1. YCoF6 (space group C2, no. 5): r²SCAN+U magnetic moment per atom 0.00 μB per atom